Simulation summary

When vacancy-mediated migration of Pt in niobium disilicide (P6222, #180) (on Si's site, paired with a vacancy of Si) is calculated with r2SCAN meta-GGA, the Bader charge of Pt (at the transition state) is -1.38 e, the magnetic moment of Pt (at the transition state) is 0 μB, the relaxation volume (at the transition state) is 6.0 Å³, the shortest Pt-Si distance (at the transition state) is 2.47 Å and the shortest Pt-Nb distance (at the transition state) is 2.68 Å.
When Mg-doped polar orthorhombic Hf0.5Zr0.5O2 (Pca2₁) with Mg on 6.25% of cation sites and charge-compensating vacancies on 3.12% of O sites ((111) film at +2% biaxial strain, one quasi-random Hf15Zr15Mg2O62 cell, uniform polarization reversal with oxygen crossing the cation planes, through Pbcm) is calculated with r²SCAN+rVV10 (remark: not checked against measurements), the switching barrier is 177.2 meV per formula unit, the energy of the reversed state relative to the start, with the dopants left in place is 25.8 meV per formula unit, the spontaneous polarization (half the charge switched along c) is 72.3 μC/cm² and the spontaneous polarization (normal to the film) is 41.1 μC/cm².
We ran rev-vdW-DF2 on COOH on Cl-precovered Rh(211) (5.6 Cl/nm²) (1.07 nm² cell) (remark: the layer rearranges into a higher form than its reference, and a lower one may exist) and found that its shortest bond from adsorbate O to surface Rh is 2.15 Å, its shortest bond from adsorbate C to surface Rh is 1.98 Å, its longest O-C bond length within the adsorbate is 1.32 Å and its O-H bond length within the adsorbate is 0.98 Å.
We ran r²SCAN+rVV10//rev-vdW-DF2 on HCl* dissociation to Cl* + H* on Cl-precovered (5.6 nm⁻²) Al-terminated RuAl(100) (1.07 nm² cell) (remark: the same calculation in rev-vdW-DF2 missed its lab check on clean surfaces' barriers; an adsorbed state may be short-lived; the search may have missed a lower arrangement of the layer) and found that its activation barrier from the adsorbed reactant is 0.42 eV.
When Ni on B's site in cubic BAs (F-43m) (in its lowest form at each charge) is calculated with HSE06 hybrid DFT (remark: a charge isn't stable at this strain; not checked against measurements), the change in formation energy at -2% biaxial strain in the (001) plane in the most favourable orientation (charge -2, Fermi level at the valence band top) is 52 meV and the change in formation energy at +2% biaxial strain in the (001) plane in the most favourable orientation (charge -2, Fermi level at the valence band top) is -740 meV.
When Si-N bond scission by aqueous HCl in Si(NH2)2F-NHSiH3 (a model cluster for Si3N4) (3 further explicit waters, etchant at 1 mol/L, its parts already together, associative path) is calculated with ωB97M-V/SMD//B3LYP-D4 (remark: this method missed its lab check; probably overstates the barrier, as another protonated group would leave first; another of the molecules may react from a side branch more easily; ωB97M-V's Si-N barriers are far below those from measured etch rates), the Gibbs energy barrier at 25 °C (largest rise from the reactants or any minimum reached first) is 73.3 kJ/mol and the log10 of the Eyring rate per bond in s⁻¹ (25 °C, 1 mol/L of preassociated etchant) is -0.1.
When the reaction MoH2Cp2* → MoH2(cyclo[CCHCHCHCH])(Cp)* + H* on Mo/Si-terminated tetragonal MoSi2(110) is calculated with harmonic transition-state theory on rev-vdW-DF2 (remark: this method missed its lab check on barriers; an adsorbate's ring lies on the surface, and has nearly left its metal), the log10 of the backward rate constant in s⁻¹ (300 °C, per site at unit coverages) is 3.0.
We ran HSE06 hybrid DFT on a Nb dopant on a Sb site (Nb_{Sb}) in BiSbTe3 (P2/m, #10) (an ordered alloy) and found that its distance from the Nb atom to its nearest neighbour, Te (charge -1) is 2.88 Å and its displacement of the Nb atom from the lattice site (charge -1) is 0.14 Å.